DFT results

formula & symmetry & method & formation energy [eV per atom] \\
\hline
AlBaCu$_4$ & No. 65 & r2SCAN & -0.04 \\